Calculated properties

Within r2SCAN+rVV10, a film of tetragonal BiOBr(001) on tetragonal PrOBr(001) is found to have a work of separation of 0.406 J/m², a shortest distance across of 3.64 Å and an interface dipole of -0.210 eV. Within r2SCAN+rVV10, Fm-3m TiN(100) on R3m GeTe(11-20) is found to have a shortest distance across of 2.82 Å and an interface dipole of -1.48 eV. a film of cubic LaS(100) on cubic VN(100) was studied in r2SCAN+rVV10, where its work of separation equals 1.51 J/m², its shortest distance across equals 2.54 Å and its contact potential equals -1.73 eV. P42/mnm SnO2(100) on I4/mmm Ba2ZrS4(001) was studied in r2SCAN+rVV10 with HSE06 band edges, where its valence offset (film less substrate) equals -1.51 eV and its conduction offset (film less substrate) equals -0.0168 eV. Within r2SCAN+rVV10, P6422 TaSi2(10-10) on P42/mnm ZnF2(110) (remark: this method failed a lab check: work of separation) is found to have a work of separation of 1.39 J/m². Within r2SCAN+rVV10, a film of c-BN(100) on tetragonal PrOI(001) is found to have a work of separation of 0.270 J/m², a shortest distance across of 3.20 Å and an interface dipole of 0.170 eV. Within r2SCAN+rVV10 with HSE06 band edges, Y(0001) on LiF(110) (rock salt structure) is found to have an electron barrier of 3.94 eV. Within r2SCAN+rVV10, a film of trirutile MgTa2O6(100) on cubic GeTe(100) is found to have a work of separation of 0.275 J/m², a shortest distance across of 2.79 Å and an interface dipole of 0.216 eV. MgNb2O4 (Pbcm) was studied in PBEsol, where its formation energy equals -2.61 eV per atom. the In0.25Ga0.75As0.1875Sb0.8125–Al0.75Ga0.25Sb heterointerface, pseudomorphic on GaSb(001) was studied in HSE06 with spin–orbit coupling, where its electron barrier from the first layer into the second equals 0.740 eV, its hole barrier from the first layer into the second equals 0.275 eV, its calculated first layer's gap equals 0.335 eV and its calculated second layer's gap equals 1.35 eV. a film of bcc K(100) on cubic Pd3Sn(100) was studied in r2SCAN+rVV10, where its work of separation equals 1.41 J/m², its shortest distance across equals 3.09 Å and its contact potential equals -2.83 eV. Zr2Ta2NbAl15 (P4/mmm) was studied in PBEsol, where its density equals 5.33 g/cm³, its energy above competing phases equals 43 meV/atom and its states at Fermi level equals 0.34 per eV per atom. Within r2SCAN+rVV10, a film of cubic SrMg(100) on cubic ZrN(100) is found to have a work of separation of 1.50 J/m², a shortest distance across of 2.15 Å and a contact potential of 1.24 eV. Within r2SCAN+rVV10, a film of hexagonal Tm(0001) on trigonal La2O2S(0001) is found to have a shortest distance across of 2.20 Å and an interface dipole of 1.54 eV. Within r2SCAN+rVV10 with HSE06 band edges, Rh(001) deposited on SrSnO3(001) (orthorhombic perovskite structure) is found to have an electron barrier of 0.720 eV. Within r2SCAN+rVV10, a bilayer of VCl3 is found to have a work of separation of 0.205 J/m², a shear stiffness of 11.3 GPa/nm and a gap between the layers' outermost nuclei of 3.06 Å.